{"formula": "Co2Pt2NiAl", "sg": "C2/m, #12", "case": "spins 120° spiral", "xc": "GGA-PBEsol", "magnetic moment per atom [μB per atom]": 0.00}
{"formula": "VNbO4", "sg": "Cmmm", "xc": "GGA-PBEsol", "formation enthalpy [eV per atom]": -2.59}
{"formula": "Mg7P3", "sg": "P63mc, #186", "xc": "GGA-PBEsol", "near-Fermi-level density of states (DOS, window half-width ≈ 0.4 eV) [states/eV per atom]": 0.347}
{"formula": "Sr3Ga", "sg": "P4/mmm, #123", "xc": "vdW-DF3-opt2", "near-Fermi-level density of states (DOS, window half-width ≈ 0.2 eV) [states/eV per atom]": 0.994}
{"formula": "Cu3NbS3Se", "sg": "R3m", "xc": "PET-OMat-S (machine-learned potential)", "softest optical mode frequency at q = 0 (negative if unstable) [cm⁻¹]": 83.17}
{"formula": "Pt2Cu4Al", "sg": "R3m, #160", "xc": "EAM (force field)", "bulk modulus K [GPa]": 142}
{"formula": "Ta5C3P2", "sg": "R-3m, #166", "case": "-3% uniaxial strain along [0001]", "xc": "HSE06", "calculated E_g [eV]": 0.00}
{"formula": "Cr11Si5", "sg": "Pm-3m, #221", "xc": "GGA-PBEsol", "remark": "doubtful", "formation enthalpy [eV per atom]": -0.17}
{"formula": "ZnHgSe2", "sg": "P21/m, #11", "xc": "B3LYP", "calculated smallest direct gap [eV]": 1.523}
{"formula": "BaSrMgLaTe4", "sg": "P2/m, #10", "xc": "GGA-PBEsol", "near-Fermi-level density of states (DOS, window half-width ≈ 0.2 eV) [states/eV per atom]": 0.361, "VRH shear modulus G [GPa]": 21.27, "Hill Young's modulus E_H [GPa]": 54.74, "Voigt-Reuss-Hill Poisson ratio ν_VRH": 0.286, "longitudinal wave velocity of the polycrystalline aggregate [km s⁻¹]": 3.578, "transverse acoustic velocity v_T in polycrystalline form [km s⁻¹]": 1.958}
{"formula": "Ti2MnIr2PdIn2", "sg": "P-4m2, #115", "xc": "PET-OMat-S (machine-learned potential)", "VRH shear modulus G [GPa]": 55.51, "Hill Young's modulus E_H [GPa]": 150.2, "elastic modulus C11 [GPa]": 257.0, "elastic modulus C12 [GPa]": 96.74, "elastic modulus C13 [GPa]": 155.5, "elastic modulus C33 [GPa]": 199.2}
{"formula": "Li4CrFe3O8", "sg": "P2/m, #10", "xc": "r²SCAN", "maximum local spin moment [Bohr magnetons]": 4.109}
{"formula": "Sc2RePt3Si4", "sg": "P-4m2, #115", "case": "on the lattice of Y2RePt3Si4", "xc": "GGA-PBEsol", "near-Fermi-level density of states (DOS, window half-width ≈ 0.2 eV) [states/eV per atom]": 0.434}
{"formula": "HfZnBi", "sg": "I4/mmm, #139", "case": "+3% shear strain between [110] and [001]", "xc": "GGA-PBEsol", "near-Fermi-level density of states (DOS, window half-width ≈ 0.2 eV) [states/eV per atom]": 0.450, "strain energy [meV atom⁻¹]": 2.258, "stress in shear [GPa]": 1.099}
{"formula": "Hf3NbC2Si2", "sg": "P-3m1", "case": "P-3m1 order with 0% unlike pairs", "xc": "GGA-PBEsol", "volume [Å³/atom]": 14.8}
{"formula": "MnAuZn6", "sg": "P4/mmm, #123", "case": "spins ferromagnetic", "xc": "r²SCAN", "near-Fermi-level density of states (DOS, window half-width ≈ 0.4 eV) [states/eV per atom]": 0.287, "spin polarisation of the electronic states near the Fermi level [%]": -23.76, "maximum local spin moment [Bohr magnetons]": 3.498}